rev-vdW-DF2 predicts that Bi substituting for Ti in δ′-Ti2N [I41/amd] (1 in 20) (remark: doubtful: it includes the strain energy of another functional's geometry) has a substitution energy of 5.09 eV.
GAM predicts that the (100) surface plane of BIn2Sb3 [I-4m2] (film thickness 8.5 Å) (remark: doubtful: it includes the strain energy of another functional's geometry) has a specific surface energy of 0.22 J/m^2.